* delafossite AgInO2 [R-3m]: r2SCAN E_form -1.24 eV atom⁻¹
* Ag1.75Cu0.25ZnSiS4 [Pc], random alloy: r2SCAN E_form -0.62 eV atom⁻¹
* Sn₀.₂₅₇Pb₀.₇₄₃Te [Fm-3m], randomly mixed alloy: r²SCAN+rVV10 E_form -0.43 eV atom⁻¹
* grossite Al₄CaO₇: r2SCAN E_form -3.27 eV atom⁻¹ [experiment: formation enthalpy -4023 kJ/mol (monoclinic)]